Calculated properties

When B5N4As in Imm2 is calculated with GFN1-xTB (tight binding), the lowest ω_opt(Γ) (< 0 if imaginary) is 218.3 cm⁻¹. When rhombohedral YHfP2 in R-3m, rhombohedral is calculated with PBEsol, the lowest ω_opt(Γ) (< 0 if imaginary) is 128.9 cm⁻¹, the basal-plane resistivity due to electron-phonon scattering at 300 K is 17.70 uOhm cm, the e-ph resistivity at 300 K (I ∥ c) is 17.98 uOhm cm, the electron-phonon mass enhancement parameter λ is 0.372 and the mean free path of electrons at 300 K is 7.993 nm.